Computed values

We ran DFT-r2SCAN on MoRu₂ in Cmcm and found that its volume is 14 Å^3/atom.
We ran DFT-HSE06 on MgZnSnO₄ in P4₁22 and found that its volume is 11 Å^3/atom.